Simulation summary

## ordered Ga₀.₅Al₀.₅Sb (space group #115), K_Ga, an ordered alloy
DD-RSH-CAM results
remark: a charge may not be stable
zero phonon line (electron capture at charge -1): 0.60 eV
relaxation energy (electron capture at charge -1): 0.28 eV
mean phonon energy (electron capture at charge -1): 11 meV
lower bound on the Huang Rhys factor (electron capture at charge -1): 26.1
classical barrier to nonradiative capture (electron capture at charge -1): 0.09 eV
emission peak if radiative (electron capture at charge -1): 0.32 eV

## HfSiO₄ glass, reaction Si-O + H2S → Si-SH + H-O of one molecule with one Si-O bond, at one 1.65 Å bond picked as typical, with the attacked Si bonded to 4 O, and the leaving O to 1 Si and 2 Hf at angles of 95° and 127° to the bond, before the molecule comes
r²SCAN+rVV10 results
remark: a learned potential made the glass
Bader charge of the attacked Si: 3.23 e
Bader charge of the leaving O: -1.50 e

## an O vacancy holding two H in amorphous Ga-Zn oxide (Ga:Zn = 1:5)
r2SCAN results
remark: a learned potential made the glass; not checked against measurements; the RPA puts such levels lower in energy
standard deviation over sites of the transition level (+2/0): 0.29 eV
standard deviation over sites of the transition level (+2/0, after any downhill hop at each charge): 0.28 eV

## amorphous multicomponent oxide with In, Ga and Zn cations in a mole ratio of 1:3:2, H atom (of a hydroxyl; nearest O at 0.971 and 2.17 Å; its O has Zn at 2.01 Å (which has 4 O), In at 2.21 Å (5 O), Zn at 2.23 Å (4 O)) at interstitial H (charge +1; as a hydroxyl; nearest metals Zn at 2.4 Å, In at 2.5 Å, Zn at 2.6 Å, Ga at 2.8 Å and Zn at 3.5 Å)
LAK on r²SCAN geometries results
remark: such values missed their lab check, which had only other elements; a learned potential made the glass
quadrupole coupling C_Q of ²H: 0.283 MHz
field-gradient asymmetry η: 0.00

## the gas-phase insertion SiH3N(CH3)2 + GeH2 → CH3N(CH3)SiH2GeH3
ωB97X-D3(BJ) results
transition-state entropy at 298 K and 1 bar (relative to the separated reactants, singlet path): -165.6 J/(mol K)
zero-point contribution to the transition-state enthalpy (relative to the separated reactants, singlet path): 10.5 kJ/mol

## Te-I, Taᵢ
HSE06 results
remark: an unsure finite-size correction; a lower state may be missing; spin-orbit coupling matters here, and is left out; less sure for a partly filled d or f shell; this method missed its lab check
transition level below conduction band (+2/0): 0.15 eV

## Si3N4 on the polar faces of Al0.25Ga0.75N, Si atom (bonded to 2 N at 1.81 to 1.84 Å and 2 Si at 2.25 to 2.31 Å; 1.1 Å from the defect's centre; 3.7 Å into the amorphous Si3N4 from the interface at the N face (000-1) of Al0.25Ga0.75N) at an N vacancy (charge 0; spin moment 1 μB; 3.7 Å into the amorphous Si3N4 from the interface at the N face (000-1) of Al0.25Ga0.75N) in a stack
PBEsol ΔSCF on HSE06 geometries results
remark: atoms' shifts narrowly missed their lab check; one small model of the interface; the carrier is trapped on other atoms nearby; the frozen core made Si's shifts 12% too large in test molecules
initial-state part of the Si 2p shift (relative to the same atom without the defect): -1.01 eV
final-state (screening) part of the Si 2p shift (relative to the same atom without the defect): -0.34 eV

## Al₇BN₈ (space group #8), Li_B, an ordered alloy
DD-RSH-CAM results
remark: a further charge may be stable
highest stable charge: 4 e
lowest stable charge: -2 e

## β-PbF₂ (111) facet, reaction Pb* + 2 F* + 2 pyridine(g) → Pb vacancy + PbF2(py)2(g) (py = pyridine) at a top Pb atom (originally bonded to 7 F), 1.35 nm² cell
HSE06-D3(BJ)//r²SCAN+rVV10 results
remark: not checked against measurements; the vacancy's form may be peculiar to r2SCAN+rVV10
overall reaction energy per atom removed: 1.72 eV

## a free-standing (100) film of 8 cation layers cut from tetragonal (P42/nmc) Hf0.5Zr0.5O2, indexed on a 3.6 × 3.6 × 5.2 Å cell, Hf and Zr in alternate planes, with 1 × (O replaced by NH) on each face per 37 Å² cell
one-shot HSE06 on r²SCAN+rVV10 orbitals and geometries results
remark: not checked against measurements; it may have no barrier to the lower form; sensitive to the arrangement of H; only metastable; the k-mesh can miss a band edge
electron affinity (from the bulk band edge, mean of both faces): 1.27 eV

## aqueous Sc(OH)F(H₂O)-OSc(OH)₂(H₂O) + HF reaction (Sc–O cleavage, Sc₂O₃ cluster model), 3 further explicit waters, etchant at 1 mol/L, a path on which the metal first binds the new group
r²SCAN-D4/SMD//B3LYP-D4 results
remark: this method missed its lab check; the metal has fewer neighbors than in many solids, so may react far more easily than its film; the metal may hold too few waters; ωB97M-V's barriers on metals are below measured ones; forms with a further bridge, which can be much lower, were left out
Gibbs energy barrier at 25 °C (largest rise from the reactants or any minimum reached first): 41.5 kJ/mol
log10 of the Eyring rate per bond in s⁻¹ (25 °C, 1 mol/L of etchant): 5.5

## NH₂/H-terminated AlN(101̄0) (one NH₂ on each surface Al, one H on each surface N), band of the symmetric N-H stretch of weakly hydrogen-bonded NH2 bonded to Hf (one mode per cell) at the reacting site before the step N-H* + N-Hf(NH2)3* → (N)2Hf(NH2)2* + NH3 (earlier: HfCl4 binds at N-H and loses Cl as HCl, then NH3 replaces the grafted group's Cl with NH2, releasing HCl (three times)), 0.9 nm² cell
r²SCAN+rVV10 results
harmonic wavenumber: 3451 cm-1
harmonic wavenumber with D in place of H: 2498 cm-1

## Ta(OH)Br₄ + H₂O → Ta(OH)₂Br₃ + HBr (gas-phase protonolysis)
transition-state theory with Eckart tunneling on r²SCAN-D4//ωB97X-D3(BJ) results
remark: the same calculation in ωB97M-V missed its lab check on rates
log10 of the rate constant in cm³ molecule⁻¹ s⁻¹ (100 °C, high-pressure limit): -13.3
log10 of the rate constant in cm³ molecule⁻¹ s⁻¹ (200 °C, high-pressure limit): -13.4
log10 of the rate constant in cm³ molecule⁻¹ s⁻¹ (300 °C, high-pressure limit): -13.4
log10 of the rate constant in cm³ molecule⁻¹ s⁻¹ (400 °C, high-pressure limit): -13.4

## the gas-phase dissociation Cr(CO)5(N2)⁺ → Cr(CO)4(N2)⁺ + CO
ωB97M-V//ωB97X-D3(BJ) results
remark: not checked against measurements; far from the other functionals; the double hybrid and the other functionals disagree; a ground state's spin is unsure
dissociation energy at 0 K: 1.02 eV

## amorphous InGaO_x (In/Ga = 1/5), Ga atom (bonded to 4 O at 1.83 to 1.88 Å) (the higher in coupling of 2 such), defect-free, quenched sample 5
LAK on r²SCAN geometries results
remark: such values missed their lab check; a learned potential made the glass
quadrupole coupling C_Q of ⁷¹Ga: -10.9 MHz

## the aqueous cleavage of the Si-O bond of SiF3-OSi(OH)3 (a cluster model of SiO2) by F⁻, 6 further explicit waters, etchant at 1 mol/L, associative path
ωB97M-V/C-PCM//B3LYP-D4 results
remark: this method missed its lab check; in ωB97M-V/SMD it lies below a neighboring minimum, so is no barrier from that side
Gibbs energy of the third transition state relative to the separated reactants (H transfer, 25 °C): -25.8 kJ/mol
Gibbs energy of the fourth transition state relative to the separated reactants (H transfer, 25 °C): -26.2 kJ/mol